First-principles data

Within r2SCAN+rVV10, the reaction O-[C3H9Si]* + WCl5 → O-WCl4* + [C3H9Si]Cl at a full inhibitor layer of (dimethylamino)trimethylsilane (bound by SiMe3(NMe2) + H* → SiC3H9* + C2H7N; 2.8 per nm²), less one molecule per cell, on amorphous SiO2 with 4.1 OH per 100 Å² of surface (1.45 nm² cell) (remark: not checked against measurements; an unconfirmed saddle; one patch of a glass that a learned potential made; the slab has a lower form) is found to have an apparent activation energy relative to the separated reactants of 0.89 eV and a ΔE‡ (from the adsorbed state) of 1.76 eV.
The reaction O-H* + MoF6 → O-MoF5* + HF on β-Si3N4(0001) with mixed OH/NH termination (6.0 and 6.0 groups per nm², respectively) (1.50 nm² cell) was studied in HSE06-D3(BJ)//r2SCAN+rVV10 (remark: r2SCAN+rVV10 missed its lab check on barriers; the slab has a lower form), where its apparent activation energy relative to the separated reactants equals 0.54 eV.
Within rev-vdW-DF2//r2SCAN+rVV10, the reaction O-H* + SiCl4 → O-SiCl3* + HCl on amorphous Al2O3 with 7.2 OH per nm² (1.11 nm² cell) (remark: r2SCAN+rVV10 missed its lab check on barriers; a higher saddle may lie on the way; one patch of a glass that a learned potential made; other bonds change too; the slab has a lower form) is found to have an apparent activation energy relative to the separated reactants of -0.52 eV.
Within PBE0-D3(BJ) on r2SCAN+rVV10 geometries, the reaction Si-H + H2O → Si-OH + H2 of one molecule with one Si-H bond in hydrogenated amorphous silicon carbonitride (SiCN:H) with 21% H (modelled as Si46N32C26H28) (at one 1.48 Å bond picked as typical, with the attacked Si bonded to 1 H, 1 N and 2 C, and the leaving H to 1 Si) (remark: barely checked against measurements; the glass is a bond-switching model; this glass's gap and easiest reactions may be those of defects; probably about 0.2 eV too low, to judge by coupled cluster on molecules) is found to have a relative TS energy ΔETS (w.r.t. the gas-phase reactant and guest-free glass) of 1.31 eV and an activation energy Ea from the lowest-energy pre-reaction state at the bond of 1.80 eV.
Within HSE06-D3(BJ)//r2SCAN+rVV10, the reaction [C4H9S]* + Ru(tmm)(CO)3 → [C4H9S]Ru(tmm)(CO)2* + CO (Ru(tmm)(CO)3 = tricarbonyl(trimethylenemethane)ruthenium) at a full inhibitor layer of butanethiol (bound by BuSH + OH* → C4H9S* + H2O; 3.3 per nm²) on amorphous HfO2 with 6.7 OH per 100 Å² of surface (1.19 nm² cell) (remark: not checked against measurements; an unconfirmed saddle; one patch of a glass that a learned potential made) is found to have an apparent activation energy relative to the separated reactants of 1.04 eV and a ΔE‡ (from the adsorbed state) of 1.74 eV.
Within rev-vdW-DF2 on r2SCAN+rVV10 geometries, the reaction Si-CH3 + HF → Si-F + CH4 of one molecule with one Si-CH3 bond in porous organosilicate glass (SiCOH) with two methyl groups to three Si (modelled as Si27C18O45H54) (at one 1.84 Å bond picked for a low transition state, with the attacked Si bonded to O at 1.62, O at 1.62, O at 1.63 and C at 1.84 Å, and the leaving C to H at 1.09, H at 1.10, H at 1.10 and Si at 1.84 Å at angles of 110°, 111° and 111° to the bond) (remark: barely checked against measurements; the glass is a bond-switching model; probably about 0.2 eV too low, to judge by coupled cluster on molecules) is found to have a relative TS energy ΔETS (w.r.t. the gas-phase reactant and guest-free glass) of 1.31 eV and an activation energy Ea from the lowest-energy pre-reaction state at the bond of 1.71 eV.
The reaction Ru(tmm)(CO)3 → Ru(tmm)(CO)2* + CO (Ru(tmm)(CO)3 = tricarbonyl(trimethylenemethane)ruthenium) at a full inhibitor layer of acetic acid (bound by AcOH + OH* → C2H3O2* + H2O; 3.8 per nm²) on disordered RuO2 layer on Ru(0001), with 3.8 OH per nm² (a model of ruthenium's native oxide) (1.57 nm² cell) was studied in rev-vdW-DF2//r2SCAN+rVV10 (remark: not checked against measurements; from a constrained structure, not a true saddle; its electronic state is in doubt; one patch of a glass that a learned potential made; the true top may be higher), where its apparent activation energy relative to the separated reactants equals 1.15 eV, its ΔE‡ (from the adsorbed state) equals 1.88 eV and its ΔE‡ shift of the TS level by the inhibitor (inhibited − uninhibited, best site on each) equals 0.56 eV.
Within r2SCAN+rVV10, the reaction HfCl4 → HfCl4* (between the inhibitors) at a full inhibitor layer of diethyl disulfide (bound by Et2S2 → 2 C2H5S*; 2.7 per nm²), less one molecule per cell, on clean W(110) surface (1.48 nm² cell) (remark: not checked against measurements; the inhibitors move aside, over an unknown barrier; the top may be a constrained point on the way into the layer) is found to have an apparent activation energy relative to the separated reactants of -0.66 eV.